{"formula": "barium gallium germanide Ba3Ga4Ge2", "sg": "#12", "xc": "SevenNet-l3i5 (machine-learned potential)", "ΔE_f [eV atom⁻¹]": -0.53}
{"formula": "mercury calcium germanide Hg2CaGe", "sg": "#225", "xc": "GGA-PBEsol", "ΔE_f [eV atom⁻¹]": -0.34}
{"formula": "Na2GeN2", "sg": "#12", "xc": "RPA@r2SCAN", "remark": "doubtful: it includes the strain energy of another functional's geometry", "ΔE_f [eV atom⁻¹]": 0.05}
{"formula": "Au6Al", "sg": "R-3", "xc": "optB86b-vdW", "ΔE_f [eV atom⁻¹]": -0.09}
{"formula": "MgZn5S3Te3", "sg": "P3m1", "xc": "GGA-PBEsol", "ΔE_f [eV atom⁻¹]": -0.65}
{"formula": "calcium hydride", "sg": "#225", "xc": "GGA-PBEsol", "ΔE_f [eV atom⁻¹]": -0.58, "measured": "CaH2 (Pnma): formation enthalpy = -192.5 kJ/mol, or -0.66492 eV/atom (combustion or solution calorimetry)"}
{"formula": "Fe3Cu2 intermetallic", "sg": "#166", "xc": "HSE", "remark": "not the ground state; doubtful: it includes the strain energy of another functional's geometry", "ΔE_f [eV atom⁻¹]": 0.29}
{"formula": "gallium(II) sulfide", "sg": "#194", "case": "started as wurtzite", "xc": "GGA-PBEsol", "ΔE_f [eV atom⁻¹]": -0.36, "measured": "GaS (hexagonal, P63/mmc): formation enthalpy = -209.2 kJ/mol, or -1.084 eV/atom (298 K)"}
{"formula": "Mg3SSe2", "sg": "#156", "xc": "GGA-PBEsol", "ΔE_f [eV atom⁻¹]": -1.28}
{"formula": "RePt3 intermetallic", "sg": "#194", "xc": "LDA", "remark": "doubtful: it includes the strain energy of another functional's geometry", "ΔE_f [eV atom⁻¹]": 0.02}
{"formula": "ScNi6Zn intermetallic", "sg": "#187", "xc": "OFR2", "remark": "doubtful: it includes the strain energy of another functional's geometry", "ΔE_f [eV atom⁻¹]": -0.20}
{"formula": "InAs", "sg": "Cmcm", "xc": "LDA", "remark": "doubtful: it includes the strain energy of another functional's geometry", "ΔE_f [eV atom⁻¹]": -0.05, "measured": "InAs (F-43m): formation enthalpy = -58.6 kJ/mol (298 K)"}
{"formula": "hafnium germanate", "sg": "#12", "xc": "r²SCAN", "remark": "doubtful: two programs disagree under PBEsol", "ΔE_f [eV atom⁻¹]": -2.78}
{"formula": "Ir3Ni3Cu intermetallic", "sg": "#8", "xc": "r²SCAN", "ΔE_f [eV atom⁻¹]": 0.07}
{"formula": "calcium nickel tin carbide Ca2Ni6SnC", "sg": "#166", "xc": "MACE-MPA-0 (machine-learned potential)", "ΔE_f [eV atom⁻¹]": -0.22}
{"formula": "thallium telluride Tl2Te5", "sg": "#12", "xc": "HSE", "remark": "doubtful: it includes the strain energy of another functional's geometry", "ΔE_f [eV atom⁻¹]": -0.12}